RPBE + transition-state theory with r2SCAN vibrations run on cubic ruthenium monosilicide (No. 221), 0.2 at.% Ru-rich (remark: the same calculation in r2SCAN missed its lab check on diffusion in compounds; a lower path may exist) finished: diffusion activation energy Q of Ru for net transport, not tracer diffusion, at 300 °C = 3.72 eV, log₁₀ of the Ru diffusivity for net mass transport (not the tracer diffusivity) in cm²/s at 100 °C = -49.2, log₁₀ of the Ru diffusivity for net mass transport (not the tracer diffusivity) in cm²/s at 300 °C = -31.7, log₁₀ of the Ru diffusivity for net mass transport (not the tracer diffusivity) in cm²/s at 400 °C = -26.9
rev-vdW-DF2 run on CH3C(C)C(CH2)CH2 surface species on a RuAl(100) slab with aluminum termination (remark: this method missed its lab check) finished: formation energy relative to CH4(g) and H2(g) = 6.15 eV
harmonic transition-state theory on rev-vdW-DF2 run on reaction Al(N(CH3)2)(Cp)* → Al(Cp)* + N(CH3)2* on Al-terminated θ-CuAl2(001) (remark: this method missed its lab check on barriers) finished: decadic logarithm of the forward rate coefficient in s⁻¹ at 200 °C = 4.3, decadic logarithm of the forward rate coefficient in s⁻¹ at 300 °C = 5.9, decadic logarithm of the forward rate coefficient in s⁻¹ at 400 °C = 7.0, log₁₀(k_−1/s⁻¹), reverse step, per site with θ = 1 for each reacting adsorbate, T = 300 °C = 9.4
r2SCAN+rVV10 run on clean (110) surface of molybdenum, C atom (in C3H7Si; bonded to 2 H and 2 C) of reacted Si(nPr)Cl3 (split into C3H7Si (on Mo) and 3 × Cl (on Mo)), 0.89 nm⁻² coverage (remark: other products may be lower) finished: C–H bond length = 1.10 Å, minimum C–C bond length = 1.52 Å, maximum C–C bond length = 1.53 Å, vertical distance above the highest heavy atom of the adsorbate-free surface = 4.2 Å
RPBE//rev-vdW-DF2 run on reaction 3/4 TiSi2(s) + SiHCl3(g) → 5/2 Si(s) + 3/4 TiCl4(g) + 1/2 H2(g) (remark: this method missed its lab check, putting depositions too far uphill) finished: reaction energy (electronic) = -0.19 eV, Gibbs free energy change at 200 °C for gaseous reactants and products each at 1 bar = -0.32 eV, Gibbs free energy change at 300 °C for gaseous reactants and products each at 1 bar = -0.34 eV, Gibbs free energy change at 400 °C for gaseous reactants and products each at 1 bar = -0.36 eV
r2SCAN+rVV10 run on a single Al adatom on Cu(111), unreacted with the surface (remark: this method missed its lab check) finished: adsorption energy relative to the isolated gas-phase atom (positive = exothermic) = 3.33 eV
RPBE//rev-vdW-DF2 run on the reaction RuCl4(g) + 2 SiH4(g) → Ru(s) + 2 SiCl2(g) + 4 H2(g) (remark: this method missed its lab check, putting depositions too far uphill) finished: reaction energy (electronic) = -1.89 eV, Gibbs free energy change at 200 °C for gaseous reactants and products each at 1 bar = -3.86 eV, Gibbs free energy change at 300 °C for gaseous reactants and products each at 1 bar = -4.23 eV, Gibbs free energy change at 400 °C for gaseous reactants and products each at 1 bar = -4.60 eV
PBE0-D3(BJ) run on gas-phase reaction PtF3 → PtF2 + F (remark: not checked against measurements; spin-orbit coupling is treated only roughly) finished: enthalpy of bond dissociation at 298 K = 218.8 kJ mol⁻¹, reaction entropy at 298 K and 1 bar = 101 J/(mol K)
PBE0-D3(BJ)//ωB97X-D3(BJ) run on the gas-phase dissociative ionization e⁻ + PdOCl → PdCl⁺ + O + 2 e⁻ (remark: not checked against measurements) finished: minimum energy thermochemically required for the reaction at 0 K = 12.21 eV
r2SCAN run on a-InGaZnO4 (cooling rate 270 K/ps), O atom (bonded to 3 In and 1 Zn; 3.06 Å from the defect) at an O vacancy holding one H (charge -1; as H on metal; the missing O was bonded to 1 In, 1 Ga and 2 Zn; nearest metals Ga at 1.9 Å, Zn at 2.1 Å, In at 2.3 Å, Ga at 2.4 Å and Zn at 2.5 Å) (remark: such values missed their lab check; a learned potential made the glass; metals trap two of the electrons, and in HSE06 such forms are almost never as stable as charge +1) finished: C_Q(¹⁷O) = 3.18 MHz, quadrupolar asymmetry parameter ηQ = 0.33
HSE06 run on wurtzite aluminium nitride (No. 186), B at the Al position adjacent to O at the N position (BAl–ON), global-minimum configuration found for each charge state (remark: not checked against measurements) finished: thermodynamic transition level ε(+1/0) relative to the valence band maximum at a hydrostatic volumetric strain of -1.5% = 4.767 eV, thermodynamic transition level ε(+1/0) relative to the valence band maximum at a hydrostatic volumetric strain of +1.5% = 4.706 eV, defect level E(+1/0) − Ev, (001) biaxial strain of -2% = 4.906 eV, defect level E(+1/0) − Ev, (001) biaxial strain of +2% = 4.552 eV, ε(+1/0) − E_VBM for the lowest-energy orientation under [100] uniaxial stress at -1% strain = 4.765 eV, ε(+1/0) − E_VBM for the lowest-energy orientation under [100] uniaxial stress at +1% strain = 4.698 eV
PBEsol run on surface Si vacancy on Si/Ti-terminated Ti5Si3(0001) (Mn5Si3 structure), bulk-truncated surface, most stable termination (remark: not checked against measurements; uses lower magnetic states in which it wasn't relaxed) finished: E_form^eff (T = 300 °C, vs. bulk crystal at exact stoichiometry) = 0.50 eV
optB88-vdW//rev-vdW-DF2 run on Al(N(CH3)2)Br2(ads) on gamma-TiAl(110) (Al-terminated) (remark: the same calculation in rev-vdW-DF2 missed its lab check) finished: adsorbate binding energy (negative = attractive) = -2.53 eV, reaction energy of formation from solid aluminum and the gases HBr, CH4, NH3 and H2 = -3.35 eV
RPBE run on the Cu vacancy on Al/Cu-terminated D513 Cu2Al3(10-10), ideal cut, lowest-energy termination (remark: not checked against measurements; its lowest form is Cu vacancy plus Al on Cu's site plus Cu on Al's site; this ideal face wouldn't be stable in equilibrium) finished: E_form^eff (T = 300 °C, vs. bulk crystal at exact stoichiometry) = -0.06 eV
ωB97M-V//ωB97X-D3(BJ) run on gaseous Ni(MeCp)(OH), name: hydroxo(methylcyclopentadienyl)nickel (remark: not checked against measurements; spin-contaminated) finished: vertical IE = 8.12 eV, ionization energy (adiabatic) = 7.85 eV
r2SCAN+rVV10 run on hydroxylated alpha-phase Al2O3 (0001) with 15.3 × 10¹⁴ bridging OH groups per cm², surface O atom (bonded to H and Al, and to Sn of the adsorbate; donating 2 H bonds to O; 0.3 Å above the adsorbate-free surface's top heavy atom) beside intact adsorbed SnCl4, 0.73 nm⁻² coverage (remark: a bond of the surface opens) finished: O–H bond length = 1.00 Å, O–Al bond length = 1.97 Å, surface–adsorbate O–Sn bond length = 2.06 Å, shortest H···O distance as hydrogen-bond donor = 1.82 Å
PW6B95-D3(BJ)//ωB97X-D3(BJ) run on the reactant complex of the gas-phase ligand exchange NiCp2 + AlH3 → NiHCp + AlH2Cp, triplet (remark: not checked against measurements) finished: enthalpy at 298 K with respect to the infinitely separated reactants = -23.2 kJ mol⁻¹
r2SCAN+rVV10 run on AlMe2Cl adsorbed on bare β-Mo2N(001), adsorbed without dissociation, 0.69/nm² (remark: this method missed its lab check; the surface is metastable, as it has a lower form) finished: adsorption energy referenced to ½ [Me2AlCl]2 = -2.05 eV
LC-ωPBE-D3(BJ)/SMD//B3LYP-D4 with no outer waters run on aqueous F⁻ association ([VOF2(H2O)3] + F⁻ = [VOF3(H2O)]⁻ + 2 H2O) (remark: the same calculation in ωB97M-V/SMD missed its lab check; the method's mean absolute error on like measurements is 8.8 log units) finished: log₁₀ K_bind (25 °C) = 17.5
r2SCAN + transition-state theory with r2SCAN vibrations run on cubic cobalt monosilicide (No. 198), 0.2 at.% Si-rich (remark: this method missed its lab check on diffusion in compounds; the vibrations' electronic state is unsure; a lower path may exist) finished: log₁₀ of the Si diffusivity for net mass transport (not the tracer diffusivity) in cm²/s at 100 °C = -45.8, log₁₀ of the Si diffusivity for net mass transport (not the tracer diffusivity) in cm²/s at 300 °C = -29.0, log₁₀ of the Si diffusivity for net mass transport (not the tracer diffusivity) in cm²/s at 400 °C = -24.3, D0 of Si for net transport (not tracer diffusion) = 200 cm²/s
CCSD(T)//ωB97X-D3(BJ) run on gas-phase dissociative electron attachment e⁻ + CH2FCH=CH2 → C2H3⁻ + CH2F, parent molecule: 3-fluoropropene (remark: not checked against measurements) finished: minimum energy thermochemically required for the reaction at 0 K = 3.65 eV
PBEsol run on wurtzite Al0.67Sc0.33N with Y on 8.33% of the cation sites, stress-free, one quasi-random Al28Sc16Y4N48 cell (remark: not checked against measurements) finished: a lattice parameter = 3.333 Å, unit-cell edge c = 4.990 Å
RPA+rSE@PBEsol//r2SCAN+rVV10 run on AlMe3 adsorbed on amorphous SiO2 with 2.1 OSiMe3 and 2.1 OH per nm², adsorbed without dissociation, 0.69/nm² (remark: not checked against measurements; distant slab atoms move, so it may depend on the cell's size; one small patch, and a learned potential made the glass; counts from the monomer, though the vapour can be largely dimers; the surface is metastable, as it has a lower form) finished: electronic adsorption energy ΔE_ads, exothermic negative = -1.08 eV
harmonic transition-state theory on optB88-vdW//rev-vdW-DF2 run on H* + MoI4* → HI* + MoI3* on Si-terminated Mo3Si(110) (remark: the same calculation in rev-vdW-DF2 missed its lab check on barriers; the barrier may be too low, as DFT didn't follow the whole path) finished: 200 °C forward rate constant per site at unit coverages, log10(k/s⁻¹) = -0.6, 300 °C forward rate constant per site at unit coverages, log10(k/s⁻¹) = 2.1, 400 °C forward rate constant per site at unit coverages, log10(k/s⁻¹) = 4.0, log₁₀(k_−1/s⁻¹), reverse step, per site with θ = 1 for each reacting adsorbate, T = 300 °C = 1.9
LAK + Boltzmann transport with a constant mean free path run on hexagonal HfRhGe (No. 189), crystal structure from r2SCAN (remark: not checked against measurements) finished: transverse Lorentz-force magnetoresistance Δρ/ρ (mean over three axes, B × MFP = 100 T nm) = 1.4 %, transverse Lorentz-force magnetoresistance Δρ/ρ (mean over three axes, B × MFP = 1000 T nm) = 53 %, longitudinal orbital MR ratio [ρ(B) − ρ(0)]/ρ(0) at Bℓ = 100 T nm, three-axis mean = 0.63 %, longitudinal orbital MR ratio [ρ(B) − ρ(0)]/ρ(0) at Bℓ = 1000 T nm, three-axis mean = 16 %
DD-PBE0 run on N occupying the oxygen site in amorphous 1:1:4 In-Ga-Zn oxide, O site originally coordinated by Ga (1.82 Å) and two Zn (1.89 and 1.92 Å) (remark: a learned potential made the glass; not checked against measurements, and a related check on crystals missed; a single hole may be bound too weakly; one site in one model) finished: trap depth Ec − Et (1+/0) = 2.17 eV, trap depth Ec − Et (0/1-) = 0.24 eV, trap level Et − Ev (1+/0) = 1.15 eV, trap level Et − Ev (0/1-) = 3.08 eV
PBE0-D3(BJ) on r2SCAN+rVV10 geometries run on amorphous Si28B6P4O75 (BPSG, 3 B : 2 P : 14 Si), reaction Si-O + H2 → Si-H + H-O of one molecule with one Si-O bond, one 1.62 Å bond screened for low product energy, nearest neighbours 4 O for the attacked Si and 1 B plus 1 Si for the leaving O, whose bond angle is 121° (remark: not checked against measurements; the glass is a bond-switching model; other bonds change too; includes a lasting rearrangement of the glass) finished: ΔE(free molecule + empty glass → pre-reaction complex) = 0.03 eV
rev-vdW-DF2//r2SCAN+rVV10 run on amorphous HfO2 with 6.7 OH per nm², reaction O-H* + Hf(NEtMe)4 → O-Hf(NEtMe)3* + HNEtMe (Hf(NEtMe)4 = tetrakis(ethylmethylamido)hafnium) at a full inhibitor layer of trimethoxy(propyl)silane (bound by Si(nPr)(OMe)3 + H* → SiC5H13O2* + CH4O; 2.5 per nm²), 1.19 nm² cell (remark: not checked against measurements; from a constrained structure, not a true saddle; one patch of a glass that a learned potential made) finished: apparent activation energy relative to the separated reactants = 3.49 eV, barrier height measured from the adsorbed state = 4.17 eV, increase in TS energy caused by the inhibitor, relative to the uninhibited surface, each at its best site = 5.25 eV
HSE06 on r2SCAN+rVV10 geometries run on yttrium–cerium co-doped tetragonal ZrO2 (P42/nmc), on 12.5% and 6.25% of cation sites respectively, with 3.12% of O sites vacant as compensation, fully relaxed, single Zr26Y4Ce2O62 SQS (remark: the same calculation in r2SCAN+rVV10 missed its lab check; the polar phase is strongly distorted) finished: energy above the polar orthorhombic phase (Pca2_1) = -30.5 meV per formula unit
RPBE run on boron substituting for silicon at the B20 CoSi(001)–O-terminated α-quartz SiO2(0001) coincidence interface, 1 solute per 1.54 nm², 8:7 surface unit cell match, twist angle 0°, SiO2 strain 2.9% and 1.8% (remark: the same calculation in r2SCAN missed its lab check; an idealized interface, with no sites tried inside the SiO2; the partner has distorted; the host has moments that may be an artifact; the interface was relaxed in a higher electronic state; the conductor would break within itself first; the fracture surfaces are metastable; the bare oxygen-rich face may have a lower form) finished: Rice-Wang change in work of separation per solute atom, solute on the CoSi fracture surface (negative if embrittling) = -0.43 eV
rev-vdW-DF2 run on H-terminated Ge(110) (apart from the reaction site), band of the bend of GeH bonded to three Ge (4 modes per cell) at the reacting site after the step GeH4(g) → GeH3* + H* (at two bonded surface atoms (bare Ge and bare Ge)), in-plane cell area of 1.4 nm² (remark: not checked against measurements; the product may have lower forms) finished: IIR per cell (E ⊥ surface) = 3.1 km/mol
HSE06 on r2SCAN geometries run on a-In–Ga–Zn–O with cation ratio In:Ga:Zn = 1:2:1, Zn atom (neighbours O at 1.91, 1.94 and 2.18 Å; H at 1.61 Å; nearest metal Ga at 3.14 Å; 1.61 Å from the defect) at interstitial H (charge -1; as H on metal; nearest metals Zn at 1.6 Å, In at 1.9 Å, Ga at 2.8 Å, In at 2.9 Å and In at 2.9 Å) (remark: such values missed their lab check; a learned potential made the glass; usually not the lowest form at this charge) finished: electric quadrupole interaction constant C_Q(⁶⁷Zn) = 25.0 MHz, quadrupolar asymmetry parameter ηQ = 0.33